Calculated properties

Q: What does RPBE give for Zr diffusion along the coincident-site Cu(111)/TaN(0001) heterointerface (N-terminated, WC-type TaN) (lattices matched 4:3 by surface cells, in-plane rotation 30°, TaN lattice strained to fit by -0.6% and -0.6%) (remark: the same calculation in r2SCAN missed its lab check; an idealized interface; may depend on the cell's width)?
A: The energy barrier for migration along [-101] of the pair formed by Zr on a Cu site and a Cu vacancy is 1.57 eV and the energy barrier for migration along [1-21] of the pair formed by Zr on a Cu site and a Cu vacancy is 1.57 eV.